Computed values

With r2SCAN, we obtain for an O atom (neighbours Zn at 1.90 Å (which has 4 O), In at 2.08 Å (4 O), In at 2.18 Å (5 O); 2.62 Å from the defect) at interstitial H (charge -1; as H on metal; nearest metals In at 1.9 Å, In at 2.1 Å, Ga at 3.1 Å, Ga at 3.1 Å and Zn at 3.4 Å) in amorphous InGaZnO4 of low density (5.24 g/cm³) (remark: not checked against measurements; a learned potential made the glass; usually not the lowest form at this charge; without the cell's charged background, about 0.2 eV higher per unit of positive charge; with the core hole its sign may differ) an initial-state O 1s core-level shift (CLS) from the mean O binding energy in the defect-free film of -0.89 eV and a change in the atom's initial-state O 1s binding energy on introducing the defect of -0.64 eV.

With r2SCAN, we obtain for an O atom (bonded to 1 In and 2 Ga; 2.90 Å from the defect) at an O vacancy holding one H (charge +1; as H on metal; the missing O was bonded to 2 In, 1 Ga and 1 Zn; nearest metals Ga at 2.0 Å, In at 2.3 Å, In at 2.5 Å, Zn at 2.5 Å and In at 3.4 Å) in a-InGaZnO (In:Ga:Zn = 5:1:3) (remark: not checked against measurements; a learned potential made the glass; without the cell's charged background, about 0.2 eV higher per unit of positive charge; with the core hole its sign may differ) an initial-state O 1s core-level shift (CLS) from the mean O binding energy in the defect-free film of 0.40 eV and a change in the atom's initial-state O 1s binding energy on introducing the defect of -0.13 eV.

With r2SCAN, we obtain for an O atom (bonded to 2 In and 2 Zn; 3.15 Å from the defect) at interstitial H (charge -1; as H on metal; nearest metals Zn at 1.6 Å, Zn at 1.9 Å, Zn at 2.6 Å, Ga at 2.8 Å and Zn at 3.2 Å) in amorphous In-Ga-Zn oxide (In:Ga:Zn = 1:1:2) (remark: not checked against measurements; a learned potential made the glass; usually not the lowest form at this charge; without the cell's charged background, about 0.2 eV higher per unit of positive charge; with the core hole its sign may differ) an initial-state O 1s core-level shift (CLS) from the mean O binding energy in the defect-free film of -0.01 eV and a change in the atom's initial-state O 1s binding energy on introducing the defect of -0.09 eV.

With r2SCAN, we obtain for an O atom (bonded to 1 In, 1 Ga and 2 Zn; 2.94 Å from the defect) at interstitial H (charge -1; as H on metal; nearest metals In at 1.8 Å, Ga at 2.4 Å, Zn at 2.6 Å, Zn at 2.7 Å and Ga at 3.3 Å) in a-InGaZnO (In:Ga:Zn = 1:1:4) (remark: not checked against measurements; a learned potential made the glass; usually not the lowest form at this charge; without the cell's charged background, about 0.2 eV higher per unit of positive charge; with the core hole its sign may differ) an initial-state O 1s core-level shift (CLS) from the mean O binding energy in the defect-free film of 0.74 eV and a change in the atom's initial-state O 1s binding energy on introducing the defect of 0.00 eV.

With r2SCAN, we obtain for an O atom (of a hydroxyl; neighbours Ga at 1.92 Å (which has 5 O), Zn at 2.07 Å (4 O), In at 2.52 Å (5 O); H at 0.992 Å; 0.99 Å from the defect) at interstitial H (charge +1; as a hydroxyl; nearest metals Zn at 2.3 Å, Ga at 2.4 Å, Zn at 2.7 Å, In at 2.8 Å and Ga at 2.9 Å) in a-InGaZnO (In:Ga:Zn = 3:1:2) (remark: not checked against measurements; a learned potential made the glass; without the cell's charged background, about 0.2 eV higher per unit of positive charge; with the core hole its sign may differ) an initial-state O 1s core-level shift (CLS) from the mean O binding energy in the defect-free film of 0.74 eV and a change in the atom's initial-state O 1s binding energy on introducing the defect of 1.11 eV.

Calculations on an O atom (bonded to 2 In and 2 Ga; 2.76 Å from the defect) at an O vacancy (charge +2; the missing O was bonded to 2 In and 1 Ga; nearest metals In at 2.2 Å, In at 2.4 Å, Ga at 2.8 Å, Ga at 3.1 Å and Ga at 3.4 Å) in amorphous oxide of In and Ga in the atomic ratio 1:1 with r2SCAN (remark: not checked against measurements; a learned potential made the glass; includes a lasting rearrangement of the glass; without the cell's charged background, about 0.2 eV higher per unit of positive charge; with the core hole its sign may differ) yield an initial-state O 1s core-level shift (CLS) from the mean O binding energy in the defect-free film of 0.14 eV and a change in the atom's initial-state O 1s binding energy on introducing the defect of 0.32 eV.

With r2SCAN, we obtain for an O atom (bonded to 1 In, 1 Ga and 2 Zn; 3.51 Å from the defect) at interstitial H (charge +1; as a hydroxyl; nearest metals Zn at 2.4 Å, In at 2.6 Å, Zn at 2.6 Å, Ga at 2.7 Å and In at 2.8 Å) in a-InGaZnO (In:Ga:Zn = 2:1:1) (remark: not checked against measurements; a learned potential made the glass; includes a lasting rearrangement of the glass; without the cell's charged background, about 0.2 eV higher per unit of positive charge; with the core hole its sign may differ) an initial-state O 1s core-level shift (CLS) from the mean O binding energy in the defect-free film of -0.54 eV and a change in the atom's initial-state O 1s binding energy on introducing the defect of -0.34 eV.

With r2SCAN, we obtain for an O atom (bonded to 1 In and 2 Ga; 2.93 Å from the defect) at interstitial H (charge -1; as a hydroxyl; nearest metals Ga at 2.4 Å, Ga at 2.4 Å, Ga at 2.5 Å, In at 2.7 Å and In at 2.9 Å) in amorphous In-Ga-Zn oxide (In:Ga:Zn = 1:4:1) (remark: not checked against measurements; a learned potential made the glass; metals trap two of the electrons, and in HSE06 such forms are almost never as stable as charge +1; includes a lasting rearrangement of the glass; without the cell's charged background, about 0.2 eV higher per unit of positive charge; with the core hole its sign may differ) an initial-state O 1s core-level shift (CLS) from the mean O binding energy in the defect-free film of -0.04 eV and a change in the atom's initial-state O 1s binding energy on introducing the defect of -0.07 eV.

Calculations on an O atom (bonded to 1 In and 2 Ga; 2.68 Å from the defect) at interstitial H (charge -1; as a hydroxyl; nearest metals Zn at 2.3 Å, Ga at 2.3 Å, Zn at 2.6 Å, Zn at 2.7 Å and In at 2.7 Å) in a-InGaZnO (In:Ga:Zn = 4:2:3) with r2SCAN (remark: not checked against measurements; a learned potential made the glass; metals trap two of the electrons, and in HSE06 such forms are almost never as stable as charge +1; without the cell's charged background, about 0.2 eV higher per unit of positive charge; with the core hole its sign may differ) yield an initial-state O 1s core-level shift (CLS) from the mean O binding energy in the defect-free film of 0.13 eV and a change in the atom's initial-state O 1s binding energy on introducing the defect of 0.14 eV.

Calculations on an O atom (bonded to 2 Ga and 1 Zn; 3.16 Å from the defect) at an O vacancy (charge +2; the missing O was bonded to 3 Ga; nearest metals Ga at 2.3 Å, Ga at 2.6 Å, Ga at 2.8 Å, Ga at 2.8 Å and Zn at 2.9 Å) in a-InGaZnO (In:Ga:Zn = 1:3:2) with r2SCAN (remark: not checked against measurements; a learned potential made the glass; without the cell's charged background, about 0.2 eV higher per unit of positive charge; with the core hole its sign may differ) yield an initial-state O 1s core-level shift (CLS) from the mean O binding energy in the defect-free film of 0.09 eV and a change in the atom's initial-state O 1s binding energy on introducing the defect of 0.09 eV.